crystal  system  functional  mean length of the stretching bonds [Å]
α-cristobalite SiO2(101) slab bearing 4.9 single silanols (≡Si-OH) per square nanometer of surface  band of the Hf-O stretch of OH bonded to Hf (mixed with the bend of OH bonded to Hf; the 2nd highest in wavenumber of 3 such; one mode per cell) at the reacting site before the step Hf-O-H* + SiH(NMe2)3 → Hf-O-SiH(NMe2)2* + HNMe2 (earlier: HfCl4 binds at O-H and loses Cl as HCl, then H2O replaces the grafted group's Cl with OH, releasing HCl (three times)), in-plane cell area of 1.6 nm²  rev-vdW-DF2  1.998